Compound & System & Theory & Remark & Result \\
\hline
amorphous HfO2 on amorphous InGa3Zn2O8 & C on O's site with added H (charge +7; 2.9 Å into the amorphous InGa3Zn2O8 from the interface; nearest its centre are O at 0.9 Å, C at 1.5 Å and H at 1.5 Å) in a stack & PBEsol on HSE06 geometries & atoms' shifts narrowly missed their lab check; one small model of the interface; includes a wider rearrangement of the stack; an unsure alignment; atoms move off their sites & initial-state O 1s binding-energy shift caused by the defect (one atom 4.3 Å from the defect's centre, the lower in value of 2 sorts there) 0.19 eV; initial-state O 1s binding-energy shift caused by the defect (one atom 4.3 Å from the defect's centre, the higher in value of 2 sorts there) 0.39 eV; initial-state In 3d binding-energy shift caused by the defect (one atom 4.4 Å from the defect's centre) 0.65 eV; initial-state Ga 2p binding-energy shift caused by the defect (one atom 4.5 Å from the defect's centre) 0.35 eV; initial-state Zn 2p binding-energy shift caused by the defect (one atom 4.5 Å from the defect's centre) 0.79 eV \\
monoclinic HfO₂(001) sandwiched between TiN(111) electrodes & interstitial N (1.4 Å outside the electrode's outer plane; nearest its centre are N at 0.0 Å, Ti at 2.1 Å and Hf at 2.1 Å) in a stack & PBEsol on r2SCAN geometries & atoms' shifts narrowly missed their lab check; one small model of the interface & initial-state O 1s binding-energy shift caused by the defect (one atom 2.8 Å from the defect's centre, the lower in value of 2 sorts there) -0.17 eV; initial-state O 1s binding-energy shift caused by the defect (one atom 2.8 Å from the defect's centre, the higher in value of 2 sorts there) 0.04 eV; initial-state O 1s binding-energy shift caused by the defect (one atom 2.9 Å from the defect's centre) -0.05 eV; initial-state N 1s binding-energy shift caused by the defect (one atom 3.0 Å from the defect's centre) 0.02 eV; initial-state O 1s binding-energy shift caused by the defect (one atom 3.0 Å from the defect's centre) -0.10 eV; initial-state Hf 4f binding-energy shift caused by the defect (one atom 3.1 Å from the defect's centre) 0.16 eV \\
orthorhombic Hf₀.₅Zr₀.₅O₂ sandwiched between two TiN(111) electrodes & Si on Zr's site (2.1 Å into the orthorhombic Hf0.5Zr0.5O2 from the electrode's outer plane that the polarization points towards; nearest its centre are Si at 0.0 Å, O at 1.8 Å and Ti at 2.6 Å) in a stack & PBEsol on r2SCAN geometries & atoms' shifts narrowly missed their lab check; one small model of the interface; includes a wider rearrangement of the stack; atoms move off their sites; the stack's own moments are left out & initial-state O 1s binding-energy shift caused by the defect (one atom 3.0 Å from the defect's centre, the lower in value of 2 sorts there) -0.45 eV; initial-state O 1s binding-energy shift caused by the defect (one atom 3.0 Å from the defect's centre, the higher in value of 2 sorts there) -0.04 eV; initial-state Hf 4f binding-energy shift caused by the defect (one atom 3.0 Å from the defect's centre) -0.48 eV; initial-state O 1s binding-energy shift caused by the defect (one atom 3.2 Å from the defect's centre) -0.32 eV; initial-state Ti 2p binding-energy shift caused by the defect (one atom 3.3 Å from the defect's centre) 0.41 eV; initial-state O 1s binding-energy shift caused by the defect (one atom 3.3 Å from the defect's centre) 0.08 eV \\
Si(001) with an overlayer of HfO₂ & O vacancy (charge 0; 5.3 Å into the amorphous HfO2 from the interface; nearest its centre are Hf at 2.0 Å, Hf at 2.0 Å and Hf at 2.1 Å) in a stack & PBEsol on HSE06 geometries & atoms' shifts narrowly missed their lab check; one small model of the interface & initial-state O 1s binding-energy shift caused by the defect (one atom 3.1 Å from the defect's centre, the lower in value of 2 sorts there) -0.02 eV; initial-state O 1s binding-energy shift caused by the defect (one atom 3.1 Å from the defect's centre, the higher in value of 2 sorts there) 0.04 eV; initial-state O 1s binding-energy shift caused by the defect (mean over 2 atoms 3.2 Å from the defect's centre) 0.03 eV; initial-state O 1s binding-energy shift caused by the defect (one atom 3.4 Å from the defect's centre) 0.02 eV; initial-state Hf 4f binding-energy shift caused by the defect (one atom 3.5 Å from the defect's centre) 0.06 eV; initial-state O 1s binding-energy shift caused by the defect (one atom 3.5 Å from the defect's centre) 0.06 eV \\
interface model of monoclinic HfO₂(001) on a-SiO₂ & interstitial H (charge -1; 4.7 Å into the amorphous SiO2 from the interface; nearest its centre are H at 0.0 Å, Si at 1.5 Å and O at 2.2 Å) in a stack & PBEsol on HSE06 geometries & atoms' shifts narrowly missed their lab check; one small model of the interface & initial-state O 1s binding-energy shift caused by the defect (one atom 3.6 Å from the defect's centre) -0.77 eV; initial-state Si 2p binding-energy shift caused by the defect (one atom 3.8 Å from the defect's centre) -1.40 eV; initial-state Si 2p binding-energy shift caused by the defect (one atom 3.9 Å from the defect's centre, the lower in value of 2 sorts there) -0.58 eV; initial-state Si 2p binding-energy shift caused by the defect (one atom 3.9 Å from the defect's centre, the higher in value of 2 sorts there) -0.30 eV \\
amorphous InGaZnO₄ capped with amorphous HfO₂ & O vacancy with added 2 H (charge +4; 5.5 Å into the amorphous InGaZnO4 from the interface; nearest its centre are H at 1.5 Å, O at 1.9 Å and Ga at 1.9 Å) in a stack & PBEsol on HSE06 geometries & atoms' shifts narrowly missed their lab check; one small model of the interface; includes a wider rearrangement of the stack; atoms move off their sites; the passivant doesn't stay bonded at the defect & initial-state O 1s binding-energy shift caused by the defect (one atom 2.5 Å from the defect's centre) 0.60 eV; initial-state Ga 2p binding-energy shift caused by the defect (one atom 2.5 Å from the defect's centre) 1.14 eV; initial-state O 1s binding-energy shift caused by the defect (one atom 3.2 Å from the defect's centre, the lower in value of 2 sorts there) 0.72 eV; initial-state O 1s binding-energy shift caused by the defect (one atom 3.2 Å from the defect's centre, the higher in value of 2 sorts there) 0.82 eV; initial-state O 1s binding-energy shift caused by the defect (one atom 3.4 Å from the defect's centre) 1.31 eV; initial-state Zn 2p binding-energy shift caused by the defect (one atom 3.5 Å from the defect's centre) 0.39 eV \\
β-phase Ga₂O₃(2̄01) with an amorphous Al₂O₃ overlayer & O vacancy with added 2 H (charge +2; 0.6 Å into the amorphous Al2O3 from the interface; nearest its centre are H at 0.8 Å, H at 1.5 Å and Al at 2.1 Å) in a stack & PBEsol on HSE06 geometries & atoms' shifts narrowly missed their lab check; one small model of the interface; the glass has partly ordered; atoms move off their sites & initial-state O 1s binding-energy shift caused by the defect (one atom 3.3 Å from the defect's centre) 0.84 eV; initial-state O 1s binding-energy shift caused by the defect (one atom 3.4 Å from the defect's centre) 0.44 eV; initial-state O 1s binding-energy shift caused by the defect (one atom 3.5 Å from the defect's centre) 0.74 eV; initial-state O 1s binding-energy shift caused by the defect (one atom 3.6 Å from the defect's centre) 0.61 eV; initial-state Ga 2p binding-energy shift caused by the defect (one atom 3.8 Å from the defect's centre) 0.43 eV; initial-state Ga 2p binding-energy shift caused by the defect (one atom 3.9 Å from the defect's centre) 0.52 eV \\
amorphous InGaZnO₄ capped with amorphous SiO₂ & W on Ga's site with added H (charge +3; spin moment 1 μB; 6.8 Å into the amorphous InGaZnO4 from the interface; nearest its centre are O at 1.1 Å, H at 1.5 Å and W at 1.5 Å) in a stack & PBEsol on HSE06 geometries & atoms' shifts narrowly missed their lab check; one small model of the interface; includes a wider rearrangement of the stack; an unsure alignment & initial-state O 1s binding-energy shift caused by the defect (one atom 3.9 Å from the defect's centre) 0.66 eV; initial-state O 1s binding-energy shift caused by the defect (one atom 4.0 Å from the defect's centre) 0.66 eV; initial-state Ga 2p binding-energy shift caused by the defect (one atom 4.1 Å from the defect's centre) 0.57 eV; initial-state Zn 2p binding-energy shift caused by the defect (one atom 4.3 Å from the defect's centre) 0.80 eV; initial-state Zn 2p binding-energy shift caused by the defect (one atom 4.4 Å from the defect's centre) 0.42 eV \\
non-crystalline HfO₂ on top of a single WS₂ monolayer & O dangling bond (backed by three Hf) (charge -1; 1.6 Å into the amorphous HfO2 from the interface; nearest its centre are O at 0.0 Å, Hf at 2.1 Å and Hf at 2.2 Å) in a stack & PBEsol on HSE06+D3(BJ) geometries & atoms' shifts narrowly missed their lab check; one small model of the interface & initial-state O 1s binding-energy shift caused by the defect (one atom 0.0 Å from the defect's centre) -1.49 eV; initial-state Hf 4f binding-energy shift caused by the defect (one atom 2.1 Å from the defect's centre) -0.34 eV; initial-state Hf 4f binding-energy shift caused by the defect (one atom 2.2 Å from the defect's centre, the lower in value of 2 sorts there) -0.34 eV; initial-state Hf 4f binding-energy shift caused by the defect (one atom 2.2 Å from the defect's centre, the higher in value of 2 sorts there) -0.25 eV; initial-state O 1s binding-energy shift caused by the defect (one atom 2.4 Å from the defect's centre) -0.20 eV; initial-state O 1s binding-energy shift caused by the defect (one atom 2.6 Å from the defect's centre, the lower in value of 2 sorts there) -0.39 eV \\
non-crystalline HfO₂ on top of a single MoS₂ monolayer & O vacancy (charge +2; 5.1 Å into the amorphous HfO2 from the interface; nearest its centre are O at 1.9 Å, O at 2.0 Å and Hf at 2.2 Å) in a stack & PBEsol on HSE06+D3(BJ) geometries & atoms' shifts narrowly missed their lab check; one small model of the interface; includes a wider rearrangement of the stack & initial-state O 1s binding-energy shift caused by the defect (one atom 2.4 Å from the defect's centre, the higher in value of 2 sorts there) 0.82 eV; initial-state Hf 4f binding-energy shift caused by the defect (one atom 2.5 Å from the defect's centre, the lower in value of 2 sorts there) 0.22 eV; initial-state Hf 4f binding-energy shift caused by the defect (one atom 2.5 Å from the defect's centre, the higher in value of 2 sorts there) 0.56 eV; initial-state O 1s binding-energy shift caused by the defect (one atom 2.7 Å from the defect's centre) 0.26 eV; initial-state O 1s binding-energy shift caused by the defect (one atom 2.9 Å from the defect's centre) 0.09 eV; initial-state O 1s binding-energy shift caused by the defect (one atom 3.3 Å from the defect's centre) 0.17 eV \\
relaxed-Si₀.₂₅Ge₀.₇₅(001)/SiO₂ heterostructure & Ge dangling bond (backed by two Ge and one Si) (charge -1; 0.3 Å into the Si0.25Ge0.75 from the interface; nearest its centre are Ge at 0.0 Å, Si at 2.4 Å and Ge at 2.5 Å) in a stack & PBEsol on HSE06 geometries & atoms' shifts narrowly missed their lab check; one small model of the interface; the alloy is an ordered stand-in & initial-state O 1s binding-energy shift caused by the defect (one atom 3.4 Å from the defect's centre) -0.58 eV; initial-state O 1s binding-energy shift caused by the defect (one atom 3.5 Å from the defect's centre) -0.58 eV; initial-state Ge 2p binding-energy shift caused by the defect (mean over 2 atoms 3.8 Å from the defect's centre) -0.32 eV; initial-state O 1s binding-energy shift caused by the defect (mean over 2 atoms 3.8 Å from the defect's centre) -0.28 eV; initial-state Si 2p binding-energy shift caused by the defect (one atom 3.9 Å from the defect's centre) -0.39 eV; initial-state Si 2p binding-energy shift caused by the defect (one atom 4.0 Å from the defect's centre) -0.33 eV \\
SiO₂ on (11̄00) 4H-SiC & interstitial C (charge 0; 1.1 Å into the amorphous SiO2 from the interface; nearest its centre are C at 0.0 Å, O at 1.3 Å and O at 1.3 Å) in a stack & PBEsol on HSE06 geometries & atoms' shifts narrowly missed their lab check; one small model of the interface & initial-state O 1s binding-energy shift caused by the defect (one atom 2.8 Å from the defect's centre) 0.33 eV; initial-state O 1s binding-energy shift caused by the defect (one atom 2.9 Å from the defect's centre) 0.61 eV; initial-state C 1s binding-energy shift caused by the defect (one atom 3.1 Å from the defect's centre) 0.30 eV; initial-state O 1s binding-energy shift caused by the defect (one atom 3.3 Å from the defect's centre, the lower in value of 2 sorts there) -0.18 eV; initial-state O 1s binding-energy shift caused by the defect (one atom 3.3 Å from the defect's centre, the higher in value of 2 sorts there) 0.40 eV; initial-state C 1s binding-energy shift caused by the defect (one atom 3.3 Å from the defect's centre) -2.60 eV \\
Si(001) with an overlayer of SiO₂ & regular Si-Si bond with added 2 H (charge 0; 1.2 Å into the amorphous SiO2 from the interface; nearest its centre are Si at 1.2 Å, H at 1.3 Å and O at 1.5 Å) in a stack & PBEsol on HSE06 geometries & atoms' shifts narrowly missed their lab check; one small model of the interface & initial-state O 1s binding-energy shift caused by the defect (one atom 4.0 Å from the defect's centre) 0.04 eV; initial-state Si 2p binding-energy shift caused by the defect (one atom 4.1 Å from the defect's centre) -0.10 eV; initial-state O 1s binding-energy shift caused by the defect (one atom 4.2 Å from the defect's centre) 0.03 eV; initial-state O 1s binding-energy shift caused by the defect (one atom 4.7 Å from the defect's centre) 0.09 eV; initial-state Si 2p binding-energy shift caused by the defect (one atom 4.7 Å from the defect's centre) 0.02 eV; initial-state Si 2p binding-energy shift caused by the defect (one atom 4.9 Å from the defect's centre) 0.11 eV \\
TiN(001)/m-ZrO₂(010)/TiN(001) stack with 5.5 extra O atoms per nm² & interstitial C (1.3 Å outside the electrode's outer plane; nearest its centre are C at 0.0 Å, O at 1.3 Å and O at 1.3 Å) in a stack & PBEsol on r2SCAN geometries & atoms' shifts narrowly missed their lab check; one small model of the interface & initial-state O 1s binding-energy shift caused by the defect (one atom 1.3 Å from the defect's centre, the lower in value of 2 sorts there) 1.25 eV; initial-state O 1s binding-energy shift caused by the defect (one atom 1.3 Å from the defect's centre, the higher in value of 2 sorts there) 1.78 eV; initial-state N 1s binding-energy shift caused by the defect (one atom 1.3 Å from the defect's centre) 0.91 eV; initial-state Ti 2p binding-energy shift caused by the defect (one atom 2.6 Å from the defect's centre) -0.53 eV; initial-state O 1s binding-energy shift caused by the defect (one atom 2.6 Å from the defect's centre) -0.16 eV; initial-state Ti 2p binding-energy shift caused by the defect (one atom 2.7 Å from the defect's centre, the lower in value of 2 sorts there) -0.68 eV \\
amorphous In₃GaZn₂O₈ capped with amorphous HfO₂ & interstitial O (charge 0; 1.0 Å into the amorphous HfO2 from the interface; nearest its centre are O at 0.0 Å, O at 1.4 Å and Zn at 2.1 Å) in a stack & PBEsol on HSE06 geometries & atoms' shifts narrowly missed their lab check; one small model of the interface & initial-state O 1s binding-energy shift caused by the defect (one atom 1.4 Å from the defect's centre) 1.95 eV; initial-state Zn 2p binding-energy shift caused by the defect (one atom 2.1 Å from the defect's centre) -0.17 eV; initial-state Hf 4f binding-energy shift caused by the defect (one atom 2.2 Å from the defect's centre) 0.08 eV; initial-state O 1s binding-energy shift caused by the defect (one atom 2.8 Å from the defect's centre) -0.02 eV; initial-state O 1s binding-energy shift caused by the defect (one atom 2.9 Å from the defect's centre) -0.05 eV; initial-state In 3d binding-energy shift caused by the defect (one atom 2.9 Å from the defect's centre) -0.03 eV \\
amorphous HfO2 on monolayer WSe2 & interstitial H (charge -1; 1.2 Å into the amorphous HfO2 from the interface; nearest its centre are H at 0.0 Å, Hf at 1.9 Å and O at 2.6 Å) in a stack & PBEsol on HSE06+D3(BJ) geometries & atoms' shifts narrowly missed their lab check; one small model of the interface & initial-state O 1s binding-energy shift caused by the defect (one atom 4.1 Å from the defect's centre) -0.47 eV \\